| Crystal | Space group | Functional | Result |
|---|---|---|---|
| Ca2 Mo1 O6 Ta1 | P2$_1$/c, #14 | r²SCAN+U | max. atomic-sphere spin moment m$_s$ 1.70 μB; average spin splitting within 1 eV below the valence band maximum 0.021 eV; mean spin splitting ⟨ΔE$_s$⟩ of the empty bands (lowest 1 eV) 0.031 eV; energy of the most stable non-altermagnetic spin configuration with respect to the most stable altermagnetic one -0.9 meV per magnetic atom |
| Eu1 F5 Ni1 | C2/c, #15 | r²SCAN+U | bulk/shear modulus ratio 2.36; v$_l$ 5.05 km s⁻¹; speed of sound (transverse waves) 2.63 km s⁻¹; Debye-averaged speed of sound 2.94 km s⁻¹; Debye temperature (Θ$_D$) 357 K; amorphous limit of the lattice thermal conductivity 0.95 W/(m·K) |
| Ca1 F8 H2 Pt1 | C2/m, #12 | r²SCAN+rVV10 | effective mass of electrons 8.70 mₑ |
| Li3Cr2(PO4)2F2 | P-1 | r²SCAN+U | m$_e$* at 3° from a 2.0 mₑ; effective mass m$_n$* for electrons 16° away from [111] 18 mₑ |